Computed values

formula, symmetry, system, method, remark, result
trigonal Al3Pd2, "P-3m1, trigonal", "isolated 1.03 nm thick (0001) slab, 10 atomic layers, both faces Al-terminated and cut 1.02 Å above the next Pd layer, 300 K, current along [11-20]", PBEsol on rescaled r2SCAN geometries, not checked against measurements, "ballistic conductance per unit width 6.98 G₀/nm; conductance per unit cross-section in the ballistic limit 0.525 ×10¹⁵ S/m²; (G_bal/A)/(G_bal/A)_bulk 0.941; bulk-normalized conductivity (CRTA, same τ as bulk) 0.985"
Al3Zr, I4/mmm, "free-standing 1.22 nm thick (101) film, D023 structure, 25 atomic layers, both faces Al-terminated and cut 0.49 Å above the next Al layer, 300 K, current along [010]", RPBE on rescaled r2SCAN geometries, not checked against measurements, "ballistic conductance per unit width 6.22 G₀/nm; conductance per unit cross-section in the ballistic limit 0.392 ×10¹⁵ S/m²; (G_bal/A)/(G_bal/A)_bulk 0.916; bulk-normalized conductivity (CRTA, same τ as bulk) 0.382"
Ni, Fm-3m, "free-standing 2.2 nm thick (111) film, 11 atomic layers, 300 K, current along [10-1]", r2SCAN on rescaled PBEsol geometries, not checked against measurements, width-normalised ballistic conductance for a chemical potential shift of -0.2 eV 41.0 G₀/nm; width-normalised ballistic conductance for a chemical potential shift of -0.1 eV 42.1 G₀/nm; width-normalised ballistic conductance for a chemical potential shift of +0.1 eV 44.5 G₀/nm; width-normalised ballistic conductance for a chemical potential shift of +0.2 eV 44.0 G₀/nm
orthorhombic AlCu3, "Pmmn, orthorhombic", "isolated 1.16 nm thick (010) slab, with the a axis shorter than b, 9 atomic layers, both faces Al/Cu-terminated, 300 K, current along [001]", PBEsol on rescaled r2SCAN geometries, not checked against measurements, "ballistic conductance per unit width 12.3 G₀/nm; conductance per unit cross-section in the ballistic limit 0.824 ×10¹⁵ S/m²; (G_bal/A)/(G_bal/A)_bulk 0.861; bulk-normalized conductivity (CRTA, same τ as bulk) 0.857"
Pt, Fm-3m, "free-standing 0.68 nm thick (111) film, 3 atomic layers, with 7.5 N atoms/nm² adsorbed in an ordered layer on the top face, 300 K, current along [10-1]", RPBE on rescaled PBEsol geometries, not checked against measurements, "ballistic conductance per unit width 7.97 G₀/nm; conductance per unit cross-section in the ballistic limit 0.893 ×10¹⁵ S/m²; (G_bal/A)/(G_bal/A)_bulk 0.444; bulk-normalized conductivity (CRTA, same τ as bulk) 0.276; G_bal/G_bal,clean along the same crystal direction 0.494"
NbP, I41md, "free-standing 1.75 nm thick (112) film, 16 atomic layers, unlike faces with the top one Nb-terminated, 300 K, current along [11-1]", RPBE on rescaled r2SCAN geometries, not checked against measurements; functionals differ widely on its moments, width-normalised ballistic conductance for a chemical potential shift of -0.2 eV 3.33 G₀/nm; width-normalised ballistic conductance for a chemical potential shift of -0.1 eV 2.95 G₀/nm; width-normalised ballistic conductance for a chemical potential shift of +0.1 eV 3.40 G₀/nm; width-normalised ballistic conductance for a chemical potential shift of +0.2 eV 4.92 G₀/nm
Re, P63/mmc, "free-standing 3.11 nm thick (10-10) film, 26 atomic layers, both faces Re-terminated and cut 0.80 Å above the next layer, 300 K, current along [0001]", PBEsol on rescaled r2SCAN geometries, not checked against measurements, "ballistic conductance per unit width 43.7 G₀/nm; conductance per unit cross-section in the ballistic limit 1.09 ×10¹⁵ S/m²; (G_bal/A)/(G_bal/A)_bulk 0.713; bulk-normalized conductivity (CRTA, same τ as bulk) 0.517"
Cu2Al3, P-3m1, "free-standing 1 nm thick (0001) film, 10 atomic layers, both faces Al-terminated and cut 0.95 Å above the next Cu layer, 300 K, current along [11-20]", RPBE on rescaled r2SCAN geometries, not checked against measurements, width-normalised ballistic conductance for a chemical potential shift of -0.2 eV 9.08 G₀/nm; width-normalised ballistic conductance for a chemical potential shift of -0.1 eV 9.25 G₀/nm; width-normalised ballistic conductance for a chemical potential shift of +0.1 eV 9.53 G₀/nm; width-normalised ballistic conductance for a chemical potential shift of +0.2 eV 8.25 G₀/nm
OsSi, Pm-3m, "free-standing 1.87 nm thick (110) film, 9 atomic layers, 300 K, current along [1-10]", RPBE on rescaled r2SCAN geometries, not checked against measurements, width-normalised ballistic conductance for a chemical potential shift of -0.2 eV 15.2 G₀/nm; width-normalised ballistic conductance for a chemical potential shift of -0.1 eV 13.5 G₀/nm; width-normalised ballistic conductance for a chemical potential shift of +0.1 eV 10.0 G₀/nm; width-normalised ballistic conductance for a chemical potential shift of +0.2 eV 9.39 G₀/nm
cubic tantalum nitride, "Fm-3m, cubic", "isolated 1.76 nm thick (100) slab, 8 atomic layers, 300 K, current along [011]", PBEsol on rescaled r2SCAN geometries, not checked against measurements, "ballistic conductance per unit width 27.7 G₀/nm; conductance per unit cross-section in the ballistic limit 1.23 ×10¹⁵ S/m²; (G_bal/A)/(G_bal/A)_bulk 0.736; bulk-normalized conductivity (CRTA, same τ as bulk) 0.576"
cubic AlOs, "Pm-3m, cubic", "isolated 0.75 nm thick (100) slab, 5 atomic layers, both faces Al-terminated, 300 K, current along [010]", PBEsol + non-self-consistent spin-orbit coupling on rescaled r2SCAN geometries, not checked against measurements, "ballistic conductance per unit width 5.74 G₀/nm; conductance per unit cross-section in the ballistic limit 0.594 ×10¹⁵ S/m²; (G_bal/A)/(G_bal/A)_bulk 0.490; bulk-normalized conductivity (CRTA, same τ as bulk) 0.443"
cubic purple plague, "Fm-3m, cubic", "isolated 0.85 nm thick (110) slab, 4 atomic layers, 300 K, current along [1-10]", DFT (r2SCAN), not checked against measurements, width-normalised ballistic conductance for a chemical potential shift of -0.2 eV 8.68 G₀/nm; width-normalised ballistic conductance for a chemical potential shift of -0.1 eV 7.28 G₀/nm; width-normalised ballistic conductance for a chemical potential shift of +0.1 eV 7.69 G₀/nm; width-normalised ballistic conductance for a chemical potential shift of +0.2 eV 7.53 G₀/nm
CoSi, P213, "free-standing 1.75 nm thick (100) film, 32 atomic layers, both faces Co/Si-terminated and cut 0.87 Å above the next Co/Si layer, with 5.2 H atoms/nm² adsorbed in an ordered layer on the top face, 300 K, current along the more conductive in-plane <100> axis", PBEsol on rescaled r2SCAN geometries, not checked against measurements; functionals differ widely on its moments, width-normalised ballistic conductance for a chemical potential shift of -0.2 eV 5.96 G₀/nm; width-normalised ballistic conductance for a chemical potential shift of -0.1 eV 4.61 G₀/nm; width-normalised ballistic conductance for a chemical potential shift of +0.1 eV 4.44 G₀/nm; width-normalised ballistic conductance for a chemical potential shift of +0.2 eV 4.71 G₀/nm
cubic gold, "Fm-3m, cubic", "isolated 1.19 nm thick (111) slab, 5 atomic layers, with 6.8 H atoms/nm² adsorbed in an ordered layer on the top face, 300 K, current along [1-21]", RPBE on rescaled r2SCAN geometries, not checked against measurements, "ballistic conductance per unit width 9.96 G₀/nm; conductance per unit cross-section in the ballistic limit 0.637 ×10¹⁵ S/m²; (G_bal/A)/(G_bal/A)_bulk 0.761; bulk-normalized conductivity (CRTA, same τ as bulk) 0.580; G_bal/G_bal,clean along the same crystal direction 0.760"
orthorhombic Ru2Si, "Pnma, orthorhombic", "isolated 0.8 nm thick (010) slab, 4 atomic layers, 300 K, current along [100]", RPBE on rescaled r2SCAN geometries, not checked against measurements, width-normalised ballistic conductance for a chemical potential shift of -0.2 eV 3.27 G₀/nm; width-normalised ballistic conductance for a chemical potential shift of -0.1 eV 3.58 G₀/nm; width-normalised ballistic conductance for a chemical potential shift of +0.1 eV 4.27 G₀/nm; width-normalised ballistic conductance for a chemical potential shift of +0.2 eV 4.66 G₀/nm
tetragonal Al3Os2, "I4/mmm, tetragonal", "isolated 2.83 nm thick (001) slab, 20 atomic layers, both faces Al-terminated and cut 1.26 Å above the next Os layer, 300 K, current along [110]", PBEsol on rescaled r2SCAN geometries, not checked against measurements, "ballistic conductance per unit width 20.0 G₀/nm; conductance per unit cross-section in the ballistic limit 0.546 ×10¹⁵ S/m²; (G_bal/A)/(G_bal/A)_bulk 0.943; bulk-normalized conductivity (CRTA, same τ as bulk) 1.01"
Al2Sc, Fd-3m, "free-standing 1.07 nm thick (100) film, 11 atomic layers, both faces Al-terminated, 300 K, current along the less conductive in-plane <110> axis", RPBE on rescaled r2SCAN geometries, not checked against measurements, "ballistic conductance per unit width 5.09 G₀/nm; conductance per unit cross-section in the ballistic limit 0.364 ×10¹⁵ S/m²; (G_bal/A)/(G_bal/A)_bulk 0.683; bulk-normalized conductivity (CRTA, same τ as bulk) 0.419"
cubic copper, "Fm-3m, cubic", "isolated 1.14 nm thick (110) slab, 9 atomic layers, with 5.5 H atoms/nm² adsorbed in an ordered layer on the top face, 300 K, current along [1-10]", RPBE on rescaled r2SCAN geometries, not checked against measurements, "ballistic conductance per unit width 10.8 G₀/nm; conductance per unit cross-section in the ballistic limit 0.715 ×10¹⁵ S/m²; (G_bal/A)/(G_bal/A)_bulk 0.640; bulk-normalized conductivity (CRTA, same τ as bulk) 0.373; G_bal/G_bal,clean along the same crystal direction 0.626"
cubic tantalum carbide, "Fm-3m, cubic", "isolated 0.47 nm thick (110) slab, 3 atomic layers, 300 K, current along [1-10]", RPBE on rescaled r2SCAN geometries, not checked against measurements, "ballistic conductance per unit width 5.74 G₀/nm; conductance per unit cross-section in the ballistic limit 0.932 ×10¹⁵ S/m²; (G_bal/A)/(G_bal/A)_bulk 0.881; bulk-normalized conductivity (CRTA, same τ as bulk) 0.569; G↑/(G↑ + G↓) in the ballistic limit (↑ = majority spin) 51 %"
trigonal ditantalum nitride, "P-3m1, trigonal", "isolated 1.87 nm thick (01-11) slab, 24 atomic layers, both faces Ta-terminated and cut 0.18 Å above the next N layer, 300 K, current along [11-2-3]", RPBE on rescaled r2SCAN geometries, not checked against measurements, "ballistic conductance per unit width 14.0 G₀/nm; conductance per unit cross-section in the ballistic limit 0.573 ×10¹⁵ S/m²; (G_bal/A)/(G_bal/A)_bulk 0.684; bulk-normalized conductivity (CRTA, same τ as bulk) 0.389"
cubic hafnium nitride, "Fm-3m, cubic", "isolated 1.17 nm thick (111) slab, 9 atomic layers, both faces Hf-terminated, 300 K, current along [1-21]", PBEsol + non-self-consistent spin-orbit coupling on rescaled r2SCAN geometries, not checked against measurements; functionals differ widely on its moments, width-normalised ballistic conductance for a chemical potential shift of -0.2 eV 11.4 G₀/nm; width-normalised ballistic conductance for a chemical potential shift of -0.1 eV 12.5 G₀/nm; width-normalised ballistic conductance for a chemical potential shift of +0.1 eV 11.9 G₀/nm; width-normalised ballistic conductance for a chemical potential shift of +0.2 eV 10.7 G₀/nm
cubic AlPt, "P213, cubic", "isolated 4.88 nm thick (100) slab, 40 atomic layers, both faces Al/Pt-terminated and cut 0.92 Å above the next Al/Pt layer, 300 K, current along the less conductive in-plane <100> axis", RPBE on rescaled r2SCAN geometries, not checked against measurements, "ballistic conductance per unit width 11.2 G₀/nm; conductance per unit cross-section in the ballistic limit 0.175 ×10¹⁵ S/m²; (G_bal/A)/(G_bal/A)_bulk 0.754; bulk-normalized conductivity (CRTA, same τ as bulk) 0.722"
MoP, P-6m2, "free-standing 0.65 nm thick (11-20) film, 4 atomic layers, with 5.6 Cl atoms/nm² adsorbed in an ordered layer on the top face, 300 K, current along [1-100]", DFT (r2SCAN), "not checked against measurements; magnetic here, unlike the bulk, perhaps spuriously; functionals differ widely on its moments; the adsorbed atoms are so close that they probably repel and overlap", "ballistic conductance per unit width 1.75 G₀/nm; conductance per unit cross-section in the ballistic limit 0.209 ×10¹⁵ S/m²; (G_bal/A)/(G_bal/A)_bulk 0.353; bulk-normalized conductivity (CRTA, same τ as bulk) 0.118; G↑/(G↑ + G↓) in the ballistic limit (↑ = majority spin) 47 %; G_bal/G_bal,clean along the same crystal direction 0.676"
cubic titanium nitride, "Fm-3m, cubic", "isolated 1.06 nm thick (100) slab, 5 atomic layers, with 5.6 H atoms/nm² adsorbed in an ordered layer on the top face, 300 K, current along [001]", RPBE on rescaled r2SCAN geometries, not checked against measurements, "ballistic conductance per unit width 13.8 G₀/nm; conductance per unit cross-section in the ballistic limit 1.00 ×10¹⁵ S/m²; (G_bal/A)/(G_bal/A)_bulk 0.910; bulk-normalized conductivity (CRTA, same τ as bulk) 0.817; G_bal/G_bal,clean along the same crystal direction 0.862"
hexagonal tungsten carbide, "P-6m2, hexagonal", "isolated 1.28 nm thick (0001) slab, 9 atomic layers, both faces W-terminated, with 6.8 H atoms/nm² adsorbed in an ordered layer on the top face, 300 K, current along [1-100]", PBEsol + non-self-consistent spin-orbit coupling on rescaled r2SCAN geometries, not checked against measurements, width-normalised ballistic conductance for a chemical potential shift of -0.2 eV 7.01 G₀/nm; width-normalised ballistic conductance for a chemical potential shift of -0.1 eV 7.04 G₀/nm; width-normalised ballistic conductance for a chemical potential shift of +0.1 eV 7.00 G₀/nm; width-normalised ballistic conductance for a chemical potential shift of +0.2 eV 6.87 G₀/nm
Nb3Al, Pm-3n, "free-standing 1.09 nm thick (111) film, 15 atomic layers, both faces Al-terminated, 300 K, current along [10-1]", RPBE on rescaled r2SCAN geometries, not checked against measurements, width-normalised ballistic conductance for a chemical potential shift of -0.2 eV 3.78 G₀/nm; width-normalised ballistic conductance for a chemical potential shift of -0.1 eV 3.48 G₀/nm; width-normalised ballistic conductance for a chemical potential shift of +0.1 eV 2.85 G₀/nm; width-normalised ballistic conductance for a chemical potential shift of +0.2 eV 2.62 G₀/nm
cubic cobalt disilicide, "Fm-3m, cubic", "isolated 1.13 nm thick (110) slab, 6 atomic layers, with 5 N atoms/nm² adsorbed in an ordered layer on the top face, 300 K, current along [001]", RPBE on rescaled r2SCAN geometries, not checked against measurements, width-normalised ballistic conductance for a chemical potential shift of -0.2 eV 5.83 G₀/nm; width-normalised ballistic conductance for a chemical potential shift of -0.1 eV 5.55 G₀/nm; width-normalised ballistic conductance for a chemical potential shift of +0.1 eV 7.76 G₀/nm; width-normalised ballistic conductance for a chemical potential shift of +0.2 eV 7.03 G₀/nm
orthorhombic titanium disilicide, "Fddd, orthorhombic", "isolated 1.24 nm thick (111) slab, with a the shortest axis and c the longest, 20 atomic layers, both faces Si-terminated and cut 0.28 Å above the next Si layer, with 4.4 F atoms/nm² adsorbed in an ordered layer on the top face, 300 K, current along [1-10]", PBEsol on rescaled r2SCAN geometries, not checked against measurements, "ballistic conductance per unit width 6.65 G₀/nm; conductance per unit cross-section in the ballistic limit 0.417 ×10¹⁵ S/m²; (G_bal/A)/(G_bal/A)_bulk 0.669; bulk-normalized conductivity (CRTA, same τ as bulk) 0.287"
cubic silver, "Fm-3m, cubic", "isolated 1.19 nm thick (111) slab, 5 atomic layers, with 6.9 O atoms/nm² adsorbed in an ordered layer on the top face, 300 K, current along [10-1]", DFT (r2SCAN), "not checked against measurements; magnetic here, unlike the bulk, perhaps spuriously", "ballistic conductance per unit width 9.13 G₀/nm; conductance per unit cross-section in the ballistic limit 0.597 ×10¹⁵ S/m²; (G_bal/A)/(G_bal/A)_bulk 0.658; bulk-normalized conductivity (CRTA, same τ as bulk) 0.463; G↑/(G↑ + G↓) in the ballistic limit (↑ = majority spin) 53 %; G_bal/G_bal,clean along the same crystal direction 0.647"
tetragonal dimolybdenum nitride, "I41/amd, tetragonal", "isolated 0.85 nm thick (100) slab, 4 atomic layers, 300 K, current along [001]", DFT (r2SCAN), not checked against measurements, "ballistic conductance per unit width 4.61 G₀/nm; conductance per unit cross-section in the ballistic limit 0.420 ×10¹⁵ S/m²; (G_bal/A)/(G_bal/A)_bulk 0.492; bulk-normalized conductivity (CRTA, same τ as bulk) 0.296"
Co, Fm-3m, "free-standing 1.84 nm thick (110) film, 15 atomic layers, 300 K, current along [1-10]", r2SCAN on rescaled PBEsol geometries, not checked against measurements; a lower magnetic state may have been missed, "ballistic conductance per unit width 28.4 G₀/nm; conductance per unit cross-section in the ballistic limit 1.18 ×10¹⁵ S/m²; (G_bal/A)/(G_bal/A)_bulk 0.909; bulk-normalized conductivity (CRTA, same τ as bulk) 0.901; G↑/(G↑ + G↓) in the ballistic limit (↑ = majority spin) 50 %"
hexagonal titanium, "P63/mmc, hexagonal", "isolated 1.39 nm thick (0001) slab, 6 atomic layers, 300 K, current along [11-20]", PBEsol on rescaled r2SCAN geometries, not checked against measurements; functionals differ widely on its moments, width-normalised ballistic conductance for a chemical potential shift of -0.2 eV 16.0 G₀/nm; width-normalised ballistic conductance for a chemical potential shift of -0.1 eV 16.1 G₀/nm; width-normalised ballistic conductance for a chemical potential shift of +0.1 eV 17.0 G₀/nm; width-normalised ballistic conductance for a chemical potential shift of +0.2 eV 18.2 G₀/nm